Calculated properties

monoclinic C4H4MnN8O2 in No. 14 by r²SCAN+rVV10 shifted to the HSE06 gap -> calculated onset energy in excess of the band gap Eg 0.09 eV, threshold energy for direct absorption of 10 per micrometer 2.22 eV, direct absorption coefficient at 589 nm 0.00 per μm, ideal PCE at 0.5 μm absorber thickness (direct transitions only) 16.9 %
rhombohedral TcSrLi3N3 in No. 148 by r²SCAN shifted to the HSE06 gap -> calculated onset energy in excess of the band gap Eg 0.06 eV, threshold energy for direct absorption of 10 per micrometer 1.72 eV, direct absorption coefficient at 589 nm 17 per μm, ideal PCE at 0.5 μm absorber thickness (direct transitions only) 28.2 %
Na4Tl3CoO8 in R-3m by r²SCAN shifted to the HSE06 gap -> calculated onset energy in excess of the band gap Eg 0.35 eV, threshold energy for direct absorption of 10 per micrometer 3.72 eV, direct absorption coefficient at 589 nm 0.00 per μm, ideal PCE at 0.5 μm absorber thickness (direct transitions only) 9.1 %
monoclinic IrAuS4 in No. 10 by r²SCAN shifted to the HSE06 gap -> calculated onset energy in excess of the band gap Eg 0.44 eV, threshold energy for direct absorption of 10 per micrometer 1.86 eV, direct absorption coefficient at 589 nm 18 per μm, ideal PCE at 0.5 μm absorber thickness (direct transitions only) 19.8 %
monoclinic Np2CeNa3S6 in No. 12 by r²SCAN shifted to the HSE06 gap -> calculated onset energy in excess of the band gap Eg 0.18 eV, threshold energy for direct absorption of 10 per micrometer 2.58 eV, direct absorption coefficient at 589 nm 1.1 per μm, ideal PCE at 0.5 μm absorber thickness (direct transitions only) 18.8 %
tetragonal ordered Ag2Se0.5S0.5 in No. 109 by r²SCAN+rVV10 shifted to the HSE06 gap -> calculated onset energy in excess of the band gap Eg 1.16 eV, threshold energy for direct absorption of 10 per micrometer 2.68 eV, direct absorption coefficient at 589 nm 1.2 per μm, ideal PCE at 0.5 μm absorber thickness (direct transitions only) 8.4 %
orthorhombic Ac2CN3I in No. 65 by r²SCAN shifted to the HSE06 gap -> calculated onset energy in excess of the band gap Eg 0.91 eV, threshold energy for direct absorption of 10 per micrometer 3.98 eV, direct absorption coefficient at 589 nm 0.00 per μm, ideal PCE at 0.5 μm absorber thickness (direct transitions only) 1.6 %
tetragonal ordered Ba0.5Sr0.5Te in No. 123 by r²SCAN shifted to the HSE06 gap + spin-orbit coupling -> calculated onset energy in excess of the band gap Eg 0.45 eV, threshold energy for direct absorption of 10 per micrometer 3.08 eV, direct absorption coefficient at 589 nm 0.054 per μm, ideal PCE at 0.5 μm absorber thickness (direct transitions only) 11.3 %
CsTlSnSe3 in C2/m by r²SCAN+rVV10 shifted to the HSE06 gap -> calculated onset energy in excess of the band gap Eg 0.28 eV, threshold energy for direct absorption of 10 per micrometer 2.70 eV, direct absorption coefficient at 589 nm 0.00 per μm, ideal PCE at 0.5 μm absorber thickness (direct transitions only) 11.4 %
triclinic Mn3Fe2CrP6O24 in No. 1 by r²SCAN+U shifted to the HSE06 gap -> calculated onset energy in excess of the band gap Eg 0.99 eV, threshold energy for direct absorption of 10 per micrometer 2.97 eV, direct absorption coefficient at 589 nm 0.65 per μm, ideal PCE at 0.5 μm absorber thickness (direct transitions only) 8.7 %
monoclinic ordered AgInSe0.5S1.5 in No. 5 by r²SCAN+rVV10 shifted to the HSE06 gap -> calculated onset energy in excess of the band gap Eg 0.10 eV, threshold energy for direct absorption of 10 per micrometer 2.72 eV, direct absorption coefficient at 589 nm 6.3 per μm, ideal PCE at 0.5 μm absorber thickness (direct transitions only) 30.3 %
SrCaMgSbAs in Cmc21 by r²SCAN+rVV10 shifted to the HSE06 gap -> calculated onset energy in excess of the band gap Eg 0.14 eV, threshold energy for direct absorption of 10 per micrometer 2.47 eV, direct absorption coefficient at 589 nm 6.2 per μm, ideal PCE at 0.5 μm absorber thickness (direct transitions only) 25.3 %